Calculated properties

Q: What does DFT-LDA give for HgCdSeTe [R3m]?
A: The energy of formation is -0.29 eV per atom.

Q: What does PET-MAD-S 1.6 (machine-learned potential) give for hexagonal La-Hg-Pb compound LaHgPb [P6_3mc, no. 186] (remark: doubtful: it relaxed to a cell whose proportions differ from the given one's by over 8%)?
A: The shear modulus (Hill average) is 18.21 GPa, the Young's modulus (Hill average) is 48.78 GPa, the elastic constant C11 is 83.50 GPa, the elastic constant C12 is 48.91 GPa, the elastic constant C13 is 42.26 GPa and the elastic constant C33 is 49.13 GPa.

Task: estimate the PET-OMat-S (machine-learned potential) result for orthorhombic Fe3In2Si4 (iron indium silicide) [Cmcm, no. 63].
Answer: shear modulus (Hill average) 61.30 GPa, Young's modulus (Hill average) 158.9 GPa, Poisson's ratio (Hill average) 0.296, longitudinal speed of sound in a polycrystal 5.655 km/s, transverse speed of sound in a polycrystal 3.042 km/s and elastic Debye temperature 417.6 K

As measured, RhSi (P213) has a formation enthalpy of -122.17 kJ/mol.
Task: estimate the mBEEF result for monoclinic RhSi (rhodium silicide) [C2/m, no. 12] (remark: doubtful: it includes the strain energy of another functional's geometry).
Answer: energy of formation -0.77 eV per atom

Task: estimate the HSE06+BSE result for PbTiAs2O8 [C2/m].
Answer: median energy of the optical transitions 6.482 eV

Task: estimate the r2SCAN meta-GGA result for orthorhombic Ba-Ir-Ga compound BaIrGa2 [Cmcm, no. 63].
Answer: lattice constant a 4.210 Å, lattice constant c 7.351 Å, density 8.355 g/cm³, mean distance to the nearest neighbour 2.721 Å and shortest distance from Ir to another atom 2.564 Å

Task: estimate the PET-MAD-S 1.6 (machine-learned potential) result for Nb3Al2Mo4 [P-3m1] (-4.5% uniaxial strain along [1-100], other dimensions held).
Answer: energy relative to the unstrained cell 30.95 meV/atom and uniaxial stress, positive in tension -14.29 GPa

Q: What does rVV10 give for monoclinic C20H28F2O4 [P2_1/c, no. 14] (remark: doubtful)?
A: The lattice constant a is 6.461 Å and the lattice constant b is 13.43 Å.

Task: estimate the DFT (PBEsol) result for tetragonal SnRb2H5F [I4mm, no. 107].
Answer: hole mass (harmonic mean over directions) 0.949 m_e

Q: What does DFT (PBEsol) give for tetragonal MgAu2SnS4 (magnesium gold tin sulfide) [P-42m, no. 111] (remark: without LO-TO splitting)?
A: The top optical phonon is 324 cm⁻¹.

Task: estimate the DFT (PBEsol) result for cubic Laves phase Al2Er ((001)-plane biaxial strain: +1.6%) (remark: doubtful).
Answer: density of states within about 0.2 eV of the Fermi level 2.470 states/eV per atom, spin polarisation near the Fermi level -76.02 % and energy relative to the unstrained cell 3.681 meV/atom

Q: What does r2SCAN meta-GGA give for InRuO3 [Pnma]?
A: The calculated band gap is 0.00 eV.